{"formula": "LiSc3Ru2", "sg": "P4/mmm", "xc": "r²SCAN", "Sc 3d contribution to N(E_F) in states per eV per Sc atom": 0.47, "Ru 4d contribution to N(E_F) in states per eV per Ru atom": 0.21}
{"formula": "LiAgTcBr6", "sg": "P-31c", "xc": "r2SCAN+rVV10", "avg. spin mag. moment per Tc (own + induced) [Bohr magnetons]": 3}
{"formula": "Hf2ZrZn3", "sg": "P4/mmm", "xc": "r²SCAN", "imaginary dielectric function ε_2 (interband only) at 3 eV": 14, "imaginary dielectric function ε_2 (interband only) at 5 eV": 7.3}
{"formula": "chrysoberyl-type BeCr2O4", "xc": "r2SCAN+U", "principal component of the electric field gradient at the beryllium site [×10²¹ V/m²]": -0.186, "η_Q(Be)": 0.60, "magnitude of the Be quadrupole coupling constant [MHz]": 0.239, "frequency of the uppermost Be NQR line [MHz]": 0.126}
{"formula": "PdTeSe4", "sg": "C2/m", "xc": "r2SCAN+rVV10", "number of 4d electrons per palladium atom in filled states": 9.0, "occupied Pd 4d band center relative to the Fermi level [eV]": -2.95, "number of 5s electrons per tellurium atom in filled states": 2.0, "occupied Te 5s band center relative to the Fermi level [eV]": -10.90, "number of 5p electrons per tellurium atom in filled states": 3.7, "occupied Te 5p band center relative to the Fermi level [eV]": -3.17}
{"formula": "MnRh3Ge2", "sg": "P63/mmc", "xc": "r²SCAN", "number of 3d electrons per manganese atom in filled states": 5.4, "occupied Mn 3d band center relative to the Fermi level [eV]": -3.10, "number of 4d electrons per rhodium atom in filled states": 8.4, "occupied Rh 4d band center relative to the Fermi level [eV]": -2.75, "number of 4s electrons per germanium atom in filled states": 1.4, "occupied Ge 4s band center relative to the Fermi level [eV]": -9.53}
{"formula": "Y2Pt3AuAl4", "sg": "P-4m2", "xc": "r²SCAN", "d_NN(Pt–Al) [angstrom]": 2.42, "d_NN(Au–Al) [angstrom]": 2.53, "d_NN(Y–Pt) [angstrom]": 3.22}
{"formula": "Na3ScSb2Te6", "sg": "C2/m", "xc": "r2SCAN+rVV10", "number of 3d electrons per scandium atom in filled states": 1.6, "VBM-referenced center of mass of the occupied Sc 3d partial DOS [eV]": -2.12, "number of 5s electrons per antimony atom in filled states": 1.9, "VBM-referenced center of mass of the occupied Sb 5s partial DOS [eV]": -8.61, "number of 5p electrons per antimony atom in filled states": 2.6, "number of 5s electrons per tellurium atom in filled states": 1.8}
{"formula": "C8H14O4", "sg": "P21/c", "xc": "r2SCAN+rVV10", "average Bader volume per C atom [Å^3]": 8.0, "average Bader volume per H atom [Å^3]": 6.8, "average Bader volume per O atom [Å^3]": 15.2}
{"formula": "Na4Cr3VSe8", "sg": "R-3m", "xc": "r²SCAN", "formation enthalpy [eV/atom]": -1.11}
{"formula": "Ba2Pt4In3Sn", "sg": "P-4m2", "xc": "r²SCAN", "R(450 nm) [%]": 42, "R(550 nm) [%]": 64, "R(633 nm) [%]": 65, "R(650 nm) [%]": 65}
{"formula": "Ba2Co(BO3)2", "sg": "C2/m", "xc": "r2SCAN+U", "ΔE_hull [meV/atom]": 0.0, "crystal density [g/cc]": 5.42}
{"formula": "Cr2UTcO8", "sg": "Cmmm", "xc": "HSE", "max. abs. magnetic moment per Cr atom (within atomic spheres) [Bohr magnetons]": 2.44, "max. abs. magnetic moment per Tc atom (within atomic spheres) [Bohr magnetons]": 0.63}
{"formula": "CuPtTeO6", "sg": "C2/c", "xc": "r²SCAN", "shear modulus μ [GPa]": 50.4, "elastic modulus [GPa]": 134, "lateral contraction ratio ν": 0.33, "crystal density [g/cc]": 7.87, "bulk modulus of elasticity [GPa]": 106, "universal elastic anisotropy index": 3.6}
{"formula": "LaRuSn3", "sg": "I4mm", "xc": "r²SCAN", "imaginary dielectric function ε_2 (interband only) at 0.5 eV": 19, "imaginary dielectric function ε_2 (interband only) at 0.75 eV": 32, "imaginary dielectric function ε_2 (interband only) at 1 eV": 21, "imaginary dielectric function ε_2 (interband only) at 1.25 eV": 28, "imaginary dielectric function ε_2 (interband only) at 1.5 eV": 33, "imaginary dielectric function ε_2 (interband only) at 2 eV": 20}
{"formula": "Ca4AsNSe", "sg": "I4mm", "xc": "r²SCAN", "electron density-of-states effective mass [m0]": 0.47, "effective DOS N_c (T = 300 K) [cm^-3]": 8e+18, "energy difference between the first and second conduction bands [eV]": 0.57, "hole effective mass m_h* [m0]": 0.67, "density of states effective mass of holes [m0]": 1.0, "valence-band effective DOS at 300 K [cm^-3]": 2.7e+19}
{"formula": "Ba3Sr2Si2N6", "sg": "C2/c", "xc": "r²SCAN", "bulk modulus [GPa]": 81}
{"formula": "C32H28CuN4O8", "sg": "P-1", "xc": "HSE", "calculated lowest direct bandgap [eV]": 2.28}
{"formula": "ZrV4B2", "sg": "Cmmm", "xc": "r²SCAN", "ρλ along the worst axis [×10⁻¹⁶ Ω m²]": 17.1}
{"formula": "CoCO3", "sg": "R-3c", "xc": "r2SCAN+U", "electron density-of-states effective mass [m0]": 2.8, "effective DOS N_c (T = 300 K) [cm^-3]": 1.2e+20, "energy separation to the next conduction band of the same spin [eV]": 1.28, "hole effective mass m_h* [m0]": 3.0, "density of states effective mass of holes [m0]": 8.2, "valence-band effective DOS at 300 K [cm^-3]": 5.9e+20}
{"formula": "Ag4HfF10", "sg": "I4/m", "xc": "r²SCAN", "calculated E_gap [eV]": 0.00}
{"formula": "Mg2Pd3Zn4", "sg": "C2/m", "xc": "r²SCAN", "Pd 4d contribution to N(E_F) in states per eV per Pd atom": 0.14, "Zn 3d contribution to N(E_F) in states per eV per Zn atom": 0.005}
{"formula": "Ba2Ag3P4", "sg": "Ibam", "xc": "r²SCAN", "free-carrier plasma frequency [eV]": 2.97, "rms Fermi velocity ⟨v_F²⟩^(1/2) [×10⁵ m/s]": 5.64, "product of electrical resistivity ρ and carrier mean free path λ [×10⁻¹⁶ Ω m²]": 32.8, "plasma frequency along the direction where it is lowest [eV]": 2.61, "largest principal value of ω_p [eV]": 3.38, "ρ_0λ along the best axis [×10⁻¹⁶ Ω m²]": 28.4}
{"formula": "Ta2Se8I", "sg": "I422", "xc": "r2SCAN+rVV10", "N(E_F) with SOC [per eV per atom]": 0.08}